First-principles data

alpha-nickel(II) sulfide [P6_3/mmc] was studied in r²SCAN, where its shear modulus equals 51.2 GPa, its Young's modulus equals 133 GPa, its Poisson ratio equals 0.30, its density equals 5.37 g/cm³, its hydrostatic bulk modulus equals 113 GPa and its universal anisotropy index equals 0.10. Experiment gives it a density of 5.5 g/cm³ (NiAs type) and a bulk modulus of 156 GPa (NiAs type, isothermal, powder XRD).

Within r²SCAN, FePd9Ga2 [P4/mmm] is found to have a field gradient Vzz (Fe) of 0.08 ×10²¹ V/m², a field gradient's asymmetry (Fe) of 0.00, a field gradient Vzz (Ga) of -0.06 ×10²¹ V/m², a field gradient's asymmetry (Ga) of 0.00, a quadrupole coupling size (Ga) of 0.253 MHz and a highest NQR line (Ga) of 0.126 MHz.

Ba5Sb3O [I4/mcm] was studied in r²SCAN+rVV10, where its largest spin moment within a sphere equals 0.23 μB and its best other order less best altermagnet equals -11 meV per magnetic atom.

Ba2AgAu4In3 [P-4m2] was studied in r²SCAN, where its permittivity at 633 nm (ε1) equals -9.6 and its permittivity at 633 nm (ε2) equals 15.

Within r²SCAN, Ti3VW [P-1] is found to have a mean Bader charge (Ti) of 0.69 e, a mean Bader charge (V) of -0.27 e and a mean Bader charge (W) of -1.80 e.

Within r²SCAN, Ti2FeRu [P4/mmm] is found to have an elastic constant (C11) of 365 GPa, an elastic constant (C12) of 89.1 GPa, an elastic constant (C13) of 88.2 GPa, an elastic constant (C33) of 386 GPa, an elastic constant (C44) of 80.2 GPa and an elastic constant (C66) of 84.9 GPa.

Zr2Ru5GaB2 [P4/mbm] was studied in r²SCAN, where its wavelength (dip in reflectance) equals 530 nm and its reflectance (dip in reflectance) equals 46 %.

TiSn9O20 [C2/m] was studied in HSE06, where its computed band gap with spin-orbit coupling equals 3.27 eV.